Simulation summary

Mo$_6$C$_5$ in C2/m, monoclinic by WC => ΔE$_f$ -0.05 eV/atom
ordered MgIn$_{0.5}$Al$_{1.5}$O$_4$ in Cm, monoclinic by SevenNet-0 (machine-learned potential) => bulk modulus B$_0$ 162 GPa